Simulation summary

a-InGaZnO4, bare surface, band of the antisymmetric C-H stretch of CH3 bonded to Al (2 modes per cell) at the reacting site after the step AlMe2* → AlMe* + Me* (earlier: AlMe3 monomer dissociates at its bond to Me), 1.2 nm² supercell | PBEsol (remark: not checked against measurements; one small patch, and a learned potential made the glass; the product may have lower forms; rough, from few k-points) | IR intensity per cell summed over both in-plane directions: 11 km/mol
interstitial F in the coincidence interface between Ta-terminated WC-type TaN(0001) and Si-terminated NiSi2(111), interfacial solute density of one atom per 0.88 nm², 7:12 surface cells in coincidence at 10.9°, TaN side strained by -1% and -1% | RPBE (remark: not checked against measurements; an idealized interface, with no sites tried inside the TaN) | segregation energy for the energetically preferred site, interstitial solute in bulk NiSi2 as reference (negative = stable segregation): -1.63 eV
V_Si with 3 H atoms added, near the interface of Si4O5N2 on Si(001), Si side of interface 1, d = 3.4 Å | HSE06 (remark: one site in one model; a nearby site is lower; a lower state of another sort isn't counted; a broken-symmetry spin state; not checked against measurements) | passivation energy gain relative to 3 free H atoms (positive = bound), for charge 0 both with and without the added atoms: 9.48 eV | E_b(3 H), free-atom reference, positive if bound, E_F = E_VBM + E_g/2 of Si: 9.48 eV
SiH2Cl2 adsorbed on Si-terminated IrSi(011) (axes b < a < c) precovered with 4.4 PF3 per nm², 1.57 nm² surface supercell | r2SCAN+rVV10//rev-vdW-DF2 (remark: the same calculation in rev-vdW-DF2 missed its lab check on clean surfaces; an adsorbed state may be short-lived) | adsorption energy penalty vs. the clean surface (positive = weaker binding): 0.15 eV
indium(III) phosphide [F-43m], ordered alloy formed by replacing 1 out of every 8 In atoms with Sn, In7SnP8 (F-43m), uncharged cell, stretched in the [111] direction with all other strains free to relax | r²SCAN | energy relative to the unstrained structure at 15% tensile strain: 138.1 meV/atom | energy relative to the unstrained structure at 17.5% tensile strain: 181.0 meV/atom | energy relative to the unstrained structure at 18.8% tensile strain: 202.7 meV/atom | energy relative to the unstrained structure at 20% tensile strain: 223.9 meV/atom
a-Ta2O5 (4.7 OH/nm²), N atom (in C7H12HfNO; bonded to 2 C and Hf; accepting an H bond from O) of the adsorbed product of the step O-Hf(C5H5)(NMe2)2* + H2O → O-Hf(C5H5)(NMe2)(OH)* + HNMe2 (earlier: HfCp(NMe2)3 binds at O-H and loses NMe2 as HNMe2), adsorbed at an areal density of 0.79/nm² | r2SCAN ΔSCF on r2SCAN+rVV10 geometries (remark: not checked against measurements; one small patch, and a learned potential made the glass; the surface is metastable, as it has a lower form; the product may have lower forms) | nitrogen 1s core-electron binding-energy shift relative to N bonded to 2 C and Hf in gaseous HfCp(NMe2)3, averaged over 3 such atoms: -0.06 eV | initial-state contribution to the N 1s core-level binding-energy shift relative to N bonded to 2 C and Hf in gaseous HfCp(NMe2)3, averaged over 3 such atoms: 0.97 eV | final-state contribution to the N 1s core-level shift vs. N bonded to 2 C and Hf in gas-phase HfCp(NMe2)3, averaged over 3 such atoms: -1.03 eV
monoclinic HfO2 [P21/c], Ti on Hf's site next to Zr on Hf's site, charge -1, spin 1/2, about C1 symmetry, nucleus: Hf with 7 O at 2.05 to 2.25 Å, 3.41 Å from the atom with the most spin | r2SCAN on HSE06 geometries | Voronoi spin population of the atom: 0.004 electrons
single In adatom at an A step (with a square microfacet) of Ru(0001) | transition-state theory on r2SCAN+rVV10 with PBEsol's prefactor (remark: this method missed its lab check on barriers; the slab's magnetism may be an artefact; only a scale, as the barrier is under 3 kT) | per-path rate constant for interlayer hopping down the step at 400 °C: 5.5e+10 s⁻¹
α-Al2O3 [R-3c], interstitial Ta, net spin 1 μB at charge 0 and 2 μB at charge -1, in a metastable form at charge 0 | HSE06 (remark: one charge is never the lowest (negative U); the spin is unsure; one vibration describes it poorly; from an extrapolated curve; such barriers missed their lab check, and real ones can be far lower) | ΔE_b for electron capture, q = 0 (classical, from potential energy curves along the configuration coordinate): 0.52 eV | E_b (Marcus), electron capture, q = 0: 0.25 eV
one Ta atom on unsupported 1H-MoS2 monolayer at 4% biaxial tensile strain with a closest pair of S vacancies split between the two faces | HSE06+rVV10 on r2SCAN+rVV10 geometries (remark: not checked against measurements; leaving the opening costs more) | energy barrier for passing through the monolayer from the landing site: 1.57 eV
bare GaAs(110), band of the torsion of CH3 bonded to N (one mode per cell) at the reacting site after the step SiMe3(NMe2) → SiMe3* + NMe2*, 1.4 nm² supercell | PBEsol (remark: not checked against measurements; the product may have lower forms; rough, from few k-points) | IR intensity per cell summed over both in-plane directions: 12 km/mol
Al4Sb3As [P-43m], B atom occupying an Al lattice site (BAl), ordered alloy | DD-RSH-CAM | single stable charge state of the dopant: 0.00 e
hafnium zirconate [Pc], La atom occupying a Hf lattice site neighboring a Ga atom occupying a Hf lattice site (LaHf–GaHf), polar orthorhombic phase, Hf and Zr in alternate (001) planes, charge -1, spin 1/2, about C1 symmetry, nucleus: Ga with 4 O at 1.88 to 1.93 Å, part of the defect, 2.81 Å from the atom with the most spin | DD-PBE0 on HSE06 geometries (remark: this charge is never the stable one) | C_Q(⁶⁹Ga): -31.9 MHz | Voronoi spin population of the atom: -0.006 electrons
A-type lanthanum(III) oxide, vacant O site neighboring a Hf atom occupying a La lattice site (VO–HfLa), lowest-energy configuration for each charge state | HSE06 (remark: the supercell may bias an open shell's anisotropy; its two charges lie on unlike sites or axes; a charge isn't stable at this strain; not checked against measurements) | defect level E(+2/+1) − E_v, (001) biaxial strain of +2%: 3.960 eV
cation-anion co-doped m-HfO2 (P21/c), La on 6.25% of cation sites, H on 3.12% of anion sites, zero external stress, random alloy modelled by one Hf30La2O62H2 SQS | PBEsol (remark: not checked against measurements) | tr(ε_∞)/3: 4.98
5-coordinated surface site of GaF3 (01-12), reaction Ga* + 3 F* + CF3COOH(g) → Ga vacancy + GaF2(CF3COO)(g) + HF(g) at a top Ga atom (originally bonded to 5 F), surface unit cell of 2.01 nm² | ωB97M-V//r2SCAN+rVV10 (remark: r2SCAN+rVV10 missed its lab check on which materials etch) | ΔE_overall per atom removed: 4.23 eV
Zn-Ti co-doped wurtzite GaN with 16.7% Zn and 16.7% Ti on the cation sites, (0001) film, 0% biaxial strain, Ga32Zn8Ti8N48 SQS cell, homogeneous polarization switching via the h-BN-like structure | r2SCAN+rVV10 (remark: this method missed its lab check; real films switch at far lower fields) | intrinsic coercive field from the maximum slope of the switching path, forward: 32.3 MV/cm | E_c (intrinsic, max. path slope, backward): 32.1 MV/cm
Ti at the Σ11 (332)[1-10] symmetric tilt grain boundary in fcc Al, one solute atom per 1.12 nm² | PBEsol (remark: the same calculation in r2SCAN missed its lab check; may depend on the cell's size) | solute segregation energy to the lowest-energy site from a substitutional site in bulk Al (negative if bound): -0.05 eV
bilayer of α-In2Se3-type Al2Se3 (fourfold side down) in AbBcA CaAbC stacking, bottom-up stacking notation, uppercase anions | HSE06 on r2SCAN+rVV10 geometries (remark: not checked against measurements) | VB maximum at 0.24 of the Γ-to-M segment (upper vacuum level set to zero): -7.111 eV | VBM weight on layer 1 from the bottom: 0.00 % | VBM weight on layer 2 from the bottom: 100 % | conduction band minimum at M relative to the top vacuum level: -6.687 eV | layer-projected weight of the conduction band minimum (CBM) on layer 1 from the bottom: 100 % | layer-projected weight of the conduction band minimum (CBM) on layer 2 from the bottom: 0.00 %
reaction of the F⁻ anion with Ti(OH)3–OTi(OH)3 (model compound for TiO2) that cleaves the Ti–O linkage in water, 3 extra explicit H2O, [etchant] = 1 M, incoming ligand coordinates to the metal first | PBE0-D3(BJ)/SMD//B3LYP-D4 (remark: this method missed its lab check; the metal has fewer neighbors than in many solids, so may react far more easily than its film; the metal may hold too few waters; ωB97M-V's barriers on metals are below measured ones; forms with a further bridge, which can be much lower, were left out) | free energy of activation ΔG_act (25 °C, max. rise from reactants or any prior minimum): 61.3 kJ/mol | log10 k (Eyring, per bond, k in s⁻¹, 25 °C, 1 M etchant): 2.1
Si2Cl6(ads) → SiCl2SiCl3(ads) + Cl(ads) on acac-precovered (1.9 nm⁻²) Ni/Si-terminated NiSi(111), 1.54 nm² cell, acac: acetylacetonate | harmonic transition-state theory on RPBE//rev-vdW-DF2 (remark: may be too fast, as any rise to the separated fragments isn't counted) | log10 of the reactive sticking probability at 300 °C, assuming no blocking by the layer: -21.5
dissociation of adsorbed Al(CH3)3 into adsorbed Al(CH3)2 and CH3 on the Al/Sc-terminated Al3Sc(111) surface bearing 2.5 acetylacetonate (acac) per nm², 2.03 nm² cell, acac: acetylacetonate | r2SCAN+rVV10//rev-vdW-DF2 (remark: the same calculation in rev-vdW-DF2 missed its lab check on clean surfaces' barriers; the layer rearranges into a higher form than its reference, and a lower one may exist; it binds differently on the clean surface; the clean surface's cell may differ in width) | transition-state energy relative to that on the clean surface, both referenced to the gas phase: 0.68 eV
second intermediate in the aqueous cleavage of the Sn-O bond of Sn(CH3)2(OH)-OSn(OH)2CH3 (a cluster model of a tin-oxo resist) by HF, 3 further explicit waters, etchant at 1 mol/L, a path on which the metal first binds the new group; at this point: with the bond whole and a new group other than water on the metal | ωB97M-V/SMD//B3LYP-D4 | WBI(Sn–O_leaving): 0.53 | net atomic charge of the tin centre from intrinsic atomic orbitals: 1.78 e | leaving O atom charge (IAO): -0.87 e | Wiberg bond index of the newly formed Sn–F bond: 0.37
OH-terminated m-ZrO2(001) (7.5 bridging OH nm⁻²), C atom (in C5H7O2; bonded to 3 H and C; one of 2 alike) of reacted acetylacetone (enol) (split into C5H7O2 (on Zr) and H (on O)), adsorbed at an areal density of 0.93/nm² | r2SCAN ΔSCF on r2SCAN+rVV10 geometries (remark: not checked against measurements; other products may be lower) | C 1s BE shift relative to the free Hacac molecule (C bonded to 3 H and C), 2-atom average: -1.25 eV | initial-state part of the C 1s shift (relative to C bonded to 3 H and C in gaseous Hacac, a mean over 2 such atoms): -0.03 eV | final-state (screening) part of the C 1s shift (relative to C bonded to 3 H and C in gaseous Hacac, a mean over 2 such atoms): -1.22 eV